DFT results

At the r2SCAN+rVV10 level, BaHo2S4 (Pnma) shows a B/G ratio of 1.85, a longitudinal elastic wave velocity (vl) of 4.57 km/s, a vt of 2.56 km/s, a Debye-averaged speed of sound of 2.85 km/s, a θ_Debye of 290 K and a minimum lattice thermal conductivity of 0.63 W/mK. At the DFT (r2SCAN) level, Hf2Cr4Zn3C3 (C2/c) shows a magnetic moment of 0.0 μB/atom. According to r2SCAN+rVV10, PrAsTe (#62) has an average electron effective mass of 0.20 m_e. According to DFT (r2SCAN), Ti4V2Si3C3 (C2/c) has a dNN(V–C) of 2.02 Å, a dNN(Ti–C) of 2.11 Å and a dNN(V–Si) of 2.56 Å. According to DFT (r2SCAN), antiperovskite Nd3AlC has an ε2 at 0.5 eV excluding the intraband (Drude) term of 30, an ε2 at 0.75 eV excluding the intraband (Drude) term of 33, an ε2 at 1 eV excluding the intraband (Drude) term of 21, an ε2 at 1.25 eV excluding the intraband (Drude) term of 16, an ε2 at 1.5 eV excluding the intraband (Drude) term of 16 and an ε2 at 2 eV excluding the intraband (Drude) term of 20. According to DFT (r2SCAN), 2H-AgInO2 (P63/mmc) has a bulk modulus of 127 GPa. According to hybrid DFT (HSE06), Fr2ZnGe (#63) has a calculated smallest direct gap of 0.36 eV, a bandgap calculated with spin–orbit coupling (SOC) of 0.37 eV and a calculated SOC-corrected minimum direct gap of 0.37 eV. According to DFT (r2SCAN), NbFe4Ga (#216) has a nearest-neighbour spacing d(Fe–Fe) of 2.39 Å, a dNN(Fe–Ga) of 2.82 Å and a dNN(Nb–Fe) of 2.82 Å.